{"formula": "HfGe₂SiO₈", "sg": "Cmmm", "case": "uniaxial [010] strain of +3.6%", "xc": "HSE06@PBE", "computed bandgap [eV]": 4.1}
{"formula": "ordered Nb₁.₅Ta₁.₅Al", "sg": "Pmm2", "xc": "rSCAN", "computed bandgap [eV]": 0.0}
{"formula": "Ga₂InN₃", "sg": "P6₃mc", "xc": "HSE06@PBE", "computed bandgap [eV]": 1.7}
{"formula": "Sr₂OI₂", "sg": "Cmmm", "xc": "HSE06", "computed bandgap [eV]": 3.5}
{"formula": "ordered Ga₀.₅Al₀.₅Sb", "sg": "R3m", "xc": "PBE", "computed bandgap [eV]": 0.2}
{"formula": "Cd2SSe", "sg": "I212121", "xc": "HSE06@PBE", "computed bandgap [eV]": 1.6}
{"formula": "SnS2", "sg": "I-42d", "xc": "HSE06@PBE", "computed bandgap [eV]": 2.6, "observed": "SnS2 (phase not stated): band gap = 2.18 eV (bulk)"}
{"formula": "VNb₃O₈", "sg": "C222", "xc": "LDA", "computed bandgap [eV]": 0.0}
{"formula": "Sn₂Si₄C₅Ge", "sg": "Cm", "case": "[010], [100] shear strain component = +6.75%", "xc": "r²SCAN", "computed bandgap [eV]": 0.3}
{"formula": "rock-salt ScN", "case": "[110], [001] shear strain component = +2.25%", "xc": "PW91", "computed bandgap [eV]": 0.0, "observed": "unstrained ScN (Fm-3m): band gap = 0.9 eV"}
{"formula": "Ti₂ZrO₆", "sg": "C2", "case": "biaxial ε_∥ = +1.5%, (100) plane", "xc": "PBEsol", "computed bandgap [eV]": 3.7}
{"formula": "ordered Zn₀.₅Hg₀.₅I₂", "sg": "P4̄m2", "xc": "HSE06@PBE", "computed bandgap [eV]": 2.5}
{"formula": "SnSTe", "case": "two-dimensional (2D) nanosheet, +1% equibiaxial in-plane strain", "xc": "LDA", "computed bandgap [eV]": 0.0}
{"formula": "Cu3SbSe4", "sg": "I-42m", "case": "+1.5% shear strain between [110] and [001]", "xc": "r²SCAN", "computed bandgap [eV]": 0.0, "observed": "unstrained Cu3SbSe4 (I-42m): band gap = 0.31 eV (300 K, reported gaps scatter widely, probably defects, absorption)"}
{"formula": "PtSnSe₄", "case": "two-dimensional (2D) nanosheet, +0.5% equibiaxial in-plane strain", "xc": "revPBE", "computed bandgap [eV]": 0.9}
{"formula": "PbSi5C2Ge4", "sg": "Pm", "xc": "LAK", "computed bandgap [eV]": 0.0}